Simulation summary

InGaZnO4 (amorphous, low density, 5.24 g/cm³), O atom (bonded to 2 Ga and 1 Zn; to 2 Ga and 2 Zn without the defect; 2.90 Å from the defect) at an O vacancy (charge +2; the missing O was bonded to 2 Ga and 1 Zn; nearest metals Ga at 2.3 Å, Ga at 2.8 Å, Zn at 3.4 Å and In at 4.0 Å) / r²SCAN (remark: such values missed their lab check; a learned potential made the glass) / C_Q(¹⁷O) -4.72 MHz / EFG asymmetry parameter η 0.40